{"compound": "Ba3Ho4O9", "space_group": "R32", "method": "r2SCAN", "density [g/cm³]": 7.53, "energy above competing phases [meV/atom]": 15}
{"compound": "Pd2TeI2", "space_group": "Cccm", "method": "r2SCAN+rVV10", "density [g/cm³]": 6.42, "energy above competing phases [meV/atom]": 95, "cohesive energy [eV/atom]": 3.09}
{"compound": "BaNdO(BO3)", "space_group": "Pmc21", "method": "r2SCAN", "density [g/cm³]": 5.53}
{"compound": "RaPoO3", "space_group": "I4/mcm", "method": "r2SCAN+rVV10", "density [g/cm³]": 9.26, "energy above competing phases [meV/atom]": -50, "cohesive energy [eV/atom]": 4.52, "states at Fermi level [per eV per atom]": 0.00}